Calculated properties

Within DFT-PBEsol, N diffusion along the (11-24)[1-100] symmetric tilt grain boundary in hcp Ru (remark: the same calculation in r2SCAN missed its lab check) is found to have a segregation energy from its most stable site in bulk Ru (negative if bound) of -1.84 eV.